Computed values

Formula; Symmetry; System; Functional; Plasma energy ħω_p calculated with r2SCAN, including any SOC shift [eV]
Ba2Au3Si; Fmmm; -; the bands' velocities (r2SCAN, with PBEsol's spin-orbit correction); 2.43
HfAs; #225; spin-orbit: if heavy; the bands' velocities (r2SCAN, with PBEsol's spin-orbit correction); 6.58
HfZr₄C₄; #87; -; the bands' velocities (r2SCAN, with PBEsol's spin-orbit correction); 3.36
LiPd8Sb2; Immm; -; the bands' velocities (r2SCAN, with PBEsol's spin-orbit correction); 4.33
HfCd; P4/nmm; -; the bands' velocities (r2SCAN, with PBEsol's spin-orbit correction); 4.56
W₃B; #63; -; the bands' velocities (r2SCAN, with PBEsol's spin-orbit correction); 3.53
Lu2C; R-3m; -; the bands' velocities (r2SCAN, with PBEsol's spin-orbit correction); 1.99
Hf₂Ti₃C₄; #12; -; the bands' velocities (r2SCAN, with PBEsol's spin-orbit correction); 3.49
Hf₂NbTe₂; #139; -; the bands' velocities (r2SCAN, with PBEsol's spin-orbit correction); 3.40
Sc₂TiRe₃; #166; -; the bands' velocities (r2SCAN, with PBEsol's spin-orbit correction); 4.04
Bi₄As₃Se; #6; -; the bands' velocities (r2SCAN, with PBEsol's spin-orbit correction); 3.59
RhSb; #62; -; the bands' velocities (r2SCAN, with PBEsol's spin-orbit correction); 3.44